First-principles data

Task: estimate the PBEsol+D3(BJ) result for Cu4Zn2Si2TeSe7 (P1) (close pair) (remark: doubtful: it includes the strain energy of another functional's geometry).
Answer: interaction energy of the pair (negative for attraction) 0.124 eV

Task: estimate the LDA result for the (100) surface plane of KHSe3 (P-1) (6.3 Å film).
Answer: ionization energy 4.7 eV

Task: estimate the PET-OMat-S (machine-learned potential) result for a substitutional tellurium impurity at the chlorine site in NaCl (Immm) (under +0.75% of biaxial strain in the (110) plane, 1 in 16).
Answer: substitution energy 4.0 eV

Task: estimate the r2SCAN result for a substitutional nickel impurity at the cobalt site (8-fold site) in FeCo3Al2 (P4/mmm) (1 in 12) (remark: doubtful: the cells may be in different spin or electronic states, so their differences needn't come from the stated change).
Answer: density of states within about 0.4 eV of the Fermi level 0.280 states/eV per atom, spin polarisation near the Fermi level 27.89 % and net spin moment of the cell 21.89 μB

Q: What does MVS give for BaPb3O4 (Pm)?
A: The electron effective mass is 0.45 electron masses.

Task: estimate the optB88-vdW result for a sheet of WMoSe2Te2 (Cm) (2 layers).
Answer: electron affinity 3.9 eV

Q: What does r2SCAN give for the (110) surface of MgScRhPd (F-43m) (6.7 Å film)?
A: The density of states within about 0.2 eV of the Fermi level is 0.468 states/eV per atom.

Q: What does HSE03 give for the (001) surface plane of Sr4Ag (I4/m) (6.0 Å film)?
A: The theoretical band gap is 0.0 eV.

Q: What does v2-sregTM give for the (110) surface plane of MgTiIrAl (F-43m) (17.5 Å film)?
A: The work function is 4.1 eV.

Task: estimate the r2SCAN result for ordered Al0.5Ga1.5S3 (Cm).
Answer: formation energy -0.9 eV per atom

Q: What does MS-B86bl give for Sc substituting for Sb in rhombohedral Sb (R-3m) (6.25% Sc)?
A: The density of states within about 0.4 eV of the Fermi level is 0.221 states/eV per atom.

Q: What does PBEsol give for the (0001) surface plane of Ni2Sn3 (P63/mmc) (6.2 Å film)?
A: The density of states within about 0.2 eV of the Fermi level is 0.582 states/eV per atom.

Task: estimate the HSE06 result for the (11-20) surface plane of Ca3InO (P63/mmc) (10.2 Å film).
Answer: work function 3.4 eV

Task: estimate the vdW-DF-cx result for a neutral vacant aluminum site in B2 YAl (32-atom cell).
Answer: density of states within about 0.4 eV of the Fermi level 0.508 states/eV per atom

Q: What does optB88-vdW give for Sn substituting for In in Hf10In3Sb3 (P-62m) (1 in 6)?
A: The density of states within about 0.4 eV of the Fermi level is 0.634 states/eV per atom.

Q: What does HSE06 give for the (100) surface of beta-MoB (Cmcm) (9.4 Å film)?
A: The density of states within about 0.2 eV of the Fermi level is 0.383 states/eV per atom.

Q: What does PET-OMat-S (machine-learned potential) give for CaPdAuGa2 (P4/nmm) (remark: without LO-TO splitting)?
A: The highest zone-center phonon is 212 cm⁻¹.

Q: What does r2SCAN+D3(BJ) give for the (11-20) surface plane of KIrS2 (R-3m) (5.6 Å film)?
A: The surface energy is 1.2 J/m².

Task: estimate the MS-PBEl result for a neutral vacant molybdenum site (next to 10 Mo and 4 Ta) in Ta2Mo5 (R-3m) (28-atom cell, Ta-rich) (remark: doubtful: it includes the strain energy of another functional's geometry).
Answer: formation energy 3.7 eV

Q: What does MACE-MPA-0 (machine-learned potential) give for a neutral vacant indium site in ScCuIn (P63/mmc) (36-atom cell, from the pure elements)?
A: The formation energy is 2.1 eV.

Task: estimate the r2SCAN result for a substitutional selenium impurity at the tellurium site (site 3 of 3) in MgZn2Te3 (Cc) (1 in 18).
Answer: substitution energy -0.5 eV

Task: estimate the WC result for V6RhNi (Pm-3).
Answer: theoretical band gap 0.0 eV

Q: What does HSE06 give for a two-dimensional structure of Ni5GaSe2?
A: The work function is 5.1 eV.

Task: estimate the LDA result for a substitutional lithium impurity at the iron site in Co2FeAl (Fm-3m) (1 in 8).
Answer: density of states within about 0.4 eV of the Fermi level 0.607 states/eV per atom, spin polarisation near the Fermi level -16.87 %, net spin moment of the cell 32.6 μB and largest spin moment on one atom 2.636 μB

Q: What does DD-r2SCANH give for a neutral vacant iodine site (5-fold site) in alpha-Cs2CdI4 (28-atom cell) (remark: doubtful)?
A: The net spin moment of the cell is 1 μB.

Task: estimate the SOGGA11 result for a substitutional phosphorus impurity at the selenium site in CdAl2S3Se (P1) (1 in 5).
Answer: theoretical gap between filled and empty levels 0.878 eV

Q: What does HISS give for the (110) surface plane of Cs2InCrI6 (Fm-3m) (12.5 Å film) (remark: not the ground state)?
A: The ionization energy is 6.1 eV.

Q: What does r2SCAN give for the (110) surface plane of Hf2Au3 (I4/mmm) (7.3 Å film)?
A: The surface energy is 1.4 J/m².

Task: estimate the r2SCAN result for the (110) surface plane of Nb3Au (P4/mmm) (4.8 Å film).
Answer: mean distance to the nearest neighbour 2.657 Å, distance between the film's outermost nuclei 2.452 Å and shortest distance between two atoms 2.598 Å

Task: estimate the LDA result for a substitutional germanium impurity at the antimony site in Sn2Sb2STe4 (P-3m1) (1 in 8).
Answer: theoretical gap between filled and empty levels 0.000 eV

Q: What does r2SCAN give for the (11-20) surface of Ti2CoAl (R3m) (7.1 Å film) (remark: doubtful)?
A: The density of states within about 0.2 eV of the Fermi level is 0.675 states/eV per atom, the spin polarisation near the Fermi level is -3.59 % and the largest spin moment on one atom is 1.647 μB.

Q: What does r2SCAN give for the (100) surface plane of K3OBr (P4/mbm) (10.9 Å film)?
A: The electron affinity is 0.6 eV.